Computed values

formula	system	functional	remark	result
bare W(110)	reaction [C4H9S]* + TaCl5 → Cl* + [C4H9S]TaCl4 at a full inhibitor layer of butanethiol (bound by BuSH → C4H9S* + ½ H2; 6.1 per nm²), 1.48 nm² cell, gas at 10 Pa	transition-state theory on rev-vdW-DF2//r2SCAN+rVV10	not checked against measurements; from a constrained structure, not a true saddle; with estimated vibrations	Arrhenius activation energy of the reaction from the adsorbed state (400 °C) 3.66 eV; log10 of the rate constant of the reaction from the adsorbed state in s⁻¹ (400 °C) -15.3; log10 of the reaction probability per collision (400 °C) -28.6
aminated m-HfO2(001) (3.8 μ-NH2 and 3.8 μ-OH per nm²)	reaction C6H6N* + H* → aniline at a full inhibitor layer of aniline (bound by aniline + NH2* → C6H6N* + NH3; 3.8 per nm²), supercell area of 1.06 nm²	transition-state theory on optB88-vdW//r2SCAN+rVV10	r2SCAN+rVV10 missed its lab check on layers' densities and losses; the slab has a lower form	log10 of the net rate per site in s⁻¹, ignoring competing reactions (150 °C) -1.7; log10 of the net rate per site in s⁻¹, ignoring competing reactions (250 °C) 2.1; log10 of the net rate per site in s⁻¹, ignoring competing reactions (350 °C) 4.6; log10 of the net rate per site in s⁻¹, ignoring competing reactions (450 °C) 6.4
bare (100) face of TiN	reaction CCTBA → Co2(CO)5(C6H10)* + CO* (CCTBA = dicobalt hexacarbonyl tert-butylacetylene) at a full inhibitor layer of aniline (bound by aniline → C6H6N* + ½ H2; 4.5 per nm²), supercell area of 1.78 nm²	r2SCAN+rVV10	not checked against measurements; from a constrained structure, not a true saddle	transition-state energy (relative to the separated reactants) 4.45 eV; activation barrier (from the adsorbed state) 5.07 eV; shift of the transition-state energy by the inhibitor (inhibited less uninhibited surface, each at its best site) 6.42 eV
bare Ru(0001) surface	reaction [C8H17O3P]H* + Hf(NMe2)4 → [C8H17O3P]Hf(NMe2)3* + HNMe2 (Hf(NMe2)4 = tetrakis(dimethylamido)hafnium) at a full inhibitor layer of octylphosphonic acid (bound by OctPO3H2 → PC8H18O3* + ½ H2; 5.7 per nm²), less one molecule per cell,, A = 1.57 nm², P = 10 Pa	transition-state theory on r2SCAN+rVV10	not checked against measurements; a lower path may exist; from a constrained structure, not a true saddle; the reference layer relaxed to a lower form; with estimated vibrations	Arrhenius activation energy of the reaction from the adsorbed state (250 °C) 5.31 eV; log10 of the prefactor of the reaction from the adsorbed state in s⁻¹ (250 °C) 8.6; log10 of the rate constant of the reaction from the adsorbed state in s⁻¹ (250 °C) -42.6; log10 of the reaction probability per collision (250 °C) -55.6
methyl-functionalized amorphous SiO2 (model of SiOCH) with 2.8 Si-CH3/nm² and 1.4 OH/nm²	reaction OH* + PhPO3H2 → C6H6O3P* + H2O (PhPO3H2 = phenylphosphonic acid), supercell area of 1.45 nm²	HSE06-D3(BJ)//r2SCAN+rVV10	not checked against measurements; one patch of a glass that a learned potential made; the slab may have a lower form	reaction energy (from the separated reactants to the adsorbed products) -0.90 eV; reaction energy (from the separated reactants to the separated products) -0.45 eV; reaction energy (from the separated reactants to the separated products, with the surface annealed) -0.64 eV; desorption energy of the gaseous product 0.45 eV
a-Si3N4 with 4.3 NH2/nm² and 4.3 NH/nm²	reaction C4H7O2* + H2O → nPrCOOH + OH* at a full inhibitor layer of butanoic acid (bound by nPrCOOH + NH2* → C4H7O2* + NH3; 4.3 per nm²), A = 1.16 nm², P = 10 Pa	transition-state theory on optB88-vdW//r2SCAN+rVV10	r2SCAN+rVV10 missed its lab check on layers' densities and losses; a higher saddle may lie on the way; a lower path may exist; an unconfirmed saddle; its edge-sharing tetrahedra may be unusually reactive; one patch of a glass that a learned potential made; the slab has a lower form; with estimated vibrations	Arrhenius activation energy of the reaction from the adsorbed state (250 °C) 0.95 eV; log10 of the rate constant of the reaction from the adsorbed state in s⁻¹ (250 °C) 5.5; log10 of the reverse rate constant in s⁻¹ (250 °C) 7.2; log10 of the reaction probability per collision (250 °C) -5.4
amorphous MoO3 with an OH density of 4.1 nm⁻², as a model of native Mo oxide	reaction Ru(EtCp)(NC4H4) → C11H12NRu* + H* (by C-H scission; Ru(EtCp)(NC4H4) = (ethylcyclopentadienyl)(pyrrolyl)ruthenium), A = 1.46 nm², P = 10 Pa	transition-state theory on rev-vdW-DF2//r2SCAN+rVV10	this method missed its lab check on sticking probabilities; an upper limit; from a constrained structure, not a true saddle; its electronic state is in doubt; one patch of a glass that a learned potential made; with estimated vibrations	log10 of the net rate per site in s⁻¹, ignoring competing reactions (150 °C) -20.3; log10 of the net rate per site in s⁻¹, ignoring competing reactions (250 °C) -16.2; log10 of the net rate per site in s⁻¹, ignoring competing reactions (350 °C) -13.9; log10 of the net rate per site in s⁻¹, ignoring competing reactions (450 °C) -12.2
bare Cu(111) surface	reaction Mo(PhEt)2 → Mo(PhEt)* + PhEt* (Mo(PhEt)2 = bis(ethylbenzene)molybdenum), A = 1.48 nm², P = 10 Pa	transition-state theory on optB88-vdW//r2SCAN+rVV10	r2SCAN+rVV10 missed its lab check on sticking probabilities; a structure isn't fully relaxed; crowded by its periodic images; the adsorbed molecule is an ion; the path was followed in a higher electronic state; the saddle covers only part of the step	log10 of the forward rate per site in s⁻¹, ignoring the reverse reaction (250 °C) -1.8
bare Mo(110) surface	reaction [C6H12BO2]* + MoCl5 → Cl* + [C6H12BO2]MoCl4* at a full inhibitor layer of pinacolborane (bound by HBpin → BC6H12O2* + ½ H2; 2.6 per nm²), A = 1.54 nm², P = 10 Pa	transition-state theory on rev-vdW-DF2//r2SCAN+rVV10	not checked against measurements; each molecule is taken to wait as the bound ion; from a constrained structure, not a true saddle; its electronic state is in doubt; the adsorbed precursor is ionized, so this holds only at about one per cell; the top is only an upper limit; the top may be a constrained point on the way into the layer; with estimated vibrations	log10 of the net rate per site in s⁻¹, ignoring competing reactions (250 °C) -1.4; log10 of the net rate per site in s⁻¹, ignoring competing reactions (400 °C) 1.3; log10 of the net rate per site in s⁻¹, ignoring competing reactions (550 °C) 0.8